formula & space group & theory & result \\
\hline
tetragonal Bi2CdSn2 & I4/mmm & PBEsol+SOC & average volume per atom 29.7 Å3/atom \\
tetragonal Al5NbTa2 & I4/mmm & optB88-vdW & formation enthalpy -0.29 eV per atom \\